Calculated properties

crystal & symmetry & theory & result \\
\hline
C20H14I2N4O2 & P-1 & r²SCAN+rVV10 & mean Bader charge on hydrogen atoms 0.12 e \\
rubidium potassium mercury fluoride Rb₂KHg₃F₁₂ & P1̄ & r²SCAN & mean Bader charge on rubidium atoms 0.94 e; mean Bader charge on potassium atoms 0.91 e; mean Bader charge on mercury atoms 1.59 e; mean Bader charge on fluorine atoms -0.63 e \\
C₁₂H₂₂CoN₄O₆ & P1̄ & r²SCAN+rVV10 & mean Bader charge on nitrogen atoms -1.33 e; mean Bader charge on hydrogen atoms 0.18 e; mean Bader charge on cobalt atoms 1.41 e; mean Bader charge on carbon atoms 0.64 e; mean Bader charge on oxygen atoms -1.28 e \\
Co₃O₈Te & C2/m & r²SCAN+U+rVV10 & mean Bader charge on cobalt atoms 1.56 e; mean Bader charge on tellurium atoms 3.31 e; mean Bader charge on oxygen atoms -1.00 e \\
sodium scandium ruthenium oxide Na₄Sc₃RuO₈ & R3̄m & r²SCAN & mean Bader charge on sodium atoms 0.86 e; mean Bader charge on scandium atoms 2.05 e; mean Bader charge on ruthenium atoms 1.41 e; mean Bader charge on oxygen atoms -1.37 e \\
silver neptunium bromide Ag₂NpBr₆ & P3̄1m & r²SCAN+rVV10 & mean Bader charge on silver atoms 0.52 e; mean Bader charge on neptunium atoms 2.13 e; mean Bader charge on bromine atoms -0.53 e \\
intermetallic Sc₈Hf & I4/mmm & r²SCAN & mean Bader charge on hafnium atoms -3.62 e \\
C₉H₆Br₃F₆N₃O₄S₂ & P1̄ & r²SCAN+rVV10 & mean Bader charge on hydrogen atoms 0.11 e \\